DFT results

compound  space group  case  theory  remark  result
LiCuBe4  F-43m  (311) surface  r2SCAN meta-GGA  -  surface energy 2.11 J/m2
Li5AgHg3Sb4  P-43m, cubic  pair: Ag Hg  PET-MAD, in a cluster expansion on structures that the potential relaxed and DFT didn't  or higher  temperature of full disorder by a learned potential's cluster expansion 4000 K